* Zr₃Ru₃Ge₂Si (P6̄2m, No. 189), (112̄1) surface, 2 Ge termination above 2 Zr and, on the other side, RuSi termination above Zr: r2SCAN surface energy γ̄ (mean of top and bottom surfaces) 1.90 J/m², mean direction-averaged surface stress (tensile positive) 1.5 N/m
* filled skutterudite LaFe₄P₁₂, (100) surface, 4 P termination above 4 Fe and, on the other side, LaP₄ termination above 4 P: r2SCAN surface energy γ̄ (mean of top and bottom surfaces) 1.40 J/m², mean direction-averaged surface stress (tensile positive) 0.5 N/m
* ordered MgSe₀.₇₅S₀.₂₅ (Pmn2₁, No. 31), (100) surface, Mg₂SeS termination above Mg₂Se₂ and, on the other side, Mg₂Se₂ termination above Mg₂SeS: r2SCAN+rVV10 surface energy γ̄ (mean of top and bottom surfaces) 0.63 J/m², mean direction-averaged surface stress (tensile positive) 0.2 N/m
* Ag3FeV2O8 (C2/c), (001) surface, ending in half a plane of Ag over O: r2SCAN+U surface energy γ̄ (mean of top and bottom surfaces) 0.54 J/m², mean direction-averaged surface stress (tensile positive) 0.8 N/m
* Ba4Mo3O10 (I4/mmm), (103) surface, ending in O over MoO, O, BaO, MoO and O and, on the other side, ending in Ba over O, O, MoO and Ba: r2SCAN surface energy γ̄ (mean of top and bottom surfaces) 1.34 J/m², mean direction-averaged surface stress (tensile positive) 0.5 N/m
* Bi₄In₂S₉ (P3̄c1, No. 165), (0001) surface, Bi termination above 3 S and Bi and, on the other side, In termination above 3 S: r2SCAN+rVV10 surface energy γ̄ (mean of top and bottom surfaces) 0.32 J/m², mean direction-averaged surface stress (tensile positive) 1.0 N/m
* perovskite CaRuO₃, (010) surface, CaO termination above O and, on the other side, O termination above Ru: r2SCAN surface energy γ̄ (mean of top and bottom surfaces) 1.41 J/m², mean direction-averaged surface stress (tensile positive) 1.0 N/m
* FeNb₃S₆ (P6₃22, No. 182), (0001) surface, 3 S termination above 3 Nb and, on the other side, Fe termination above 3 S: r2SCAN surface energy γ̄ (mean of top and bottom surfaces) 0.69 J/m², mean direction-averaged surface stress (tensile positive) -0.3 N/m
* La3Pt3Bi4 (I-43d), (100) surface, ending in Pt (out of LaPt) over 2 Bi and, on the other side, ending in La (out of LaPt) over 2 Bi: r2SCAN+rVV10 surface energy γ̄ (mean of top and bottom surfaces) 1.08 J/m², mean direction-averaged surface stress (tensile positive) 0.3 N/m
* orthorhombic FeB₄, (010) surface, B termination above B and B and, on the other side, Fe termination above B: r2SCAN surface energy γ̄ (mean of top and bottom surfaces) 3.42 J/m², mean direction-averaged surface stress (tensile positive) 6.1 N/m
* Be2SnSiP4 (I-4), (101) surface, ending in Be over P and Sn and, on the other side, ending in P over Be and P: r2SCAN surface energy γ̄ (mean of top and bottom surfaces) 1.31 J/m², mean direction-averaged surface stress (tensile positive) 1.1 N/m
* TiV₇O₁₂ (P1, No. 1), (010) surface, a half-occupied layer of O termination above 2 O, 2 V and Ti and, on the other side, a half-occupied layer of O termination above 2 O, 2 V and 2 V: r2SCAN surface energy γ̄ (mean of top and bottom surfaces) 1.62 J/m², mean direction-averaged surface stress (tensile positive) 1.4 N/m